Simulation summary

MgO in Fm-3m, Ga on Mg's site, charge +1, atom: Mg with 6 O at 2.08 to 2.20 Å, 4.2 Å from the defect by PBEsol ΔSCF on r2SCAN geometries (remark: such values missed their lab check, which had only other elements; the frozen core may make Mg's shifts 10 to 20% too large) → Mg 2p core-level binding energy shift from the defect-free crystal 0.43 eV
low quartz (silica), Si-site Sn neighboring Si-site Mg (SnSi–MgSi), charge -2, atom: Mg with 4 O at 1.87 to 1.93 Å, part of the defect by PBEsol ΔSCF on r2SCAN geometries (remark: such values missed their lab check, which had only other elements; the frozen core may make Mg's shifts 10 to 20% too large) → Mg 2p binding energy minus that of magnesium substituting for silicon in charge state -2 0.16 eV
wurtzite ZnO in P63mc, Mg on Zn's site next to interstitial Li, charge +1, atom: Mg with 4 O at 1.96 to 2.00 Å, part of the defect by PBEsol ΔSCF on r2SCAN geometries (remark: such values missed their lab check, which had only other elements; the frozen core may make Mg's shifts 10 to 20% too large) → Mg 2p binding energy minus that of magnesium substituting for zinc in charge state 0 0.51 eV
anatase titanium dioxide, Ti-site Mg neighboring O-site F (MgTi–FO), charge -1, atom: Mg with 5 O at 1.99 to 2.10 Å and 1 F at 2.09 Å, part of the defect by r2SCAN ΔSCF (remark: such values missed their lab check, which had only other elements; the frozen core may make Mg's shifts 10 to 20% too large) → Mg 2p binding energy minus that of magnesium substituting for titanium in charge state -2 0.38 eV, initial-state contribution to the Mg 2p core-level shift relative to substitutional Mg on the Ti site in charge state -2 0.29 eV, Mg 2p XPS shift due to final-state effects (referenced to magnesium substituting for titanium in the -2 charge state) 0.09 eV
IGZO in P2/m, #10, Zn-site Mg neighboring antisite Ga on the Zn sublattice (MgZn–GaZn), Ga and Zn ordered in rows, charge +1, atom: Mg with 5 O at 1.96 to 2.20 Å, part of the defect by r2SCAN ΔSCF (remark: such values missed their lab check, which had only other elements; the frozen core may make Mg's shifts 10 to 20% too large) → Mg 2p binding energy minus that of magnesium substituting for zinc in charge state 0 0.36 eV, initial-state contribution to the Mg 2p core-level shift relative to substitutional Mg on the Zn site in charge state 0 0.36 eV, Mg 2p XPS shift due to final-state effects (referenced to magnesium substituting for zinc in the 0 charge state) 0.00 eV
wurtzite gallium nitride in P6_3mc, #186, N vacancy neighboring Ga-site Mg (VN–MgGa), charge +2, atom: Mg with 3 N at 1.96 to 1.97 Å, part of the defect by HSE06 ΔSCF on r2SCAN geometries (remark: such values missed their lab check, which had only other elements; the frozen core may make Mg's shifts 10 to 20% too large) → Mg 2p binding energy minus that of magnesium substituting for gallium in charge state -1 2.10 eV
HZO in Pc, #7, O vacancy neighboring Hf-site Mg (VO–MgHf), polar orthorhombic phase, Hf and Zr in alternate (001) planes, charge -2, on the O site with 2 Hf at 2.13 to 2.25 Å and 2 Zr at 2.13 to 2.26 Å, atom: Mg with 6 O at 2.05 to 2.22 Å, part of the defect by PBEsol ΔSCF on r2SCAN geometries (remark: such values missed their lab check, which had only other elements; the frozen core may make Mg's shifts 10 to 20% too large) → Mg 2p binding energy minus that of magnesium substituting for hafnium in charge state -2 -0.30 eV